With PBEsol ΔSCF on r²SCAN+rVV10 geometries, we obtain for a surface Cu atom (bonded to 9 Cu, and to C of the adsorbate; level with the adsorbate-free surface's top heavy atom; one of 3 alike) beside intact adsorbed CN on clean (111) surface of copper (coverage = 1.14/nm2) (remark: its lab check passed, but had no case like this) a Cu 2p3/2 core-level binding energy (CLBE, Fermi-level reference, aligned to one measured peak) of 932.81 eV and a Cu 2p3/2 BE shift from the substrate signal of 0.00 eV.